{"formula": "Ru₆Zr₅Mg", "sg": "No. 164", "case": "(112̄1) slab", "xc": "DFT (r2SCAN)", "specific surface energy [J/m^2]": 2.44}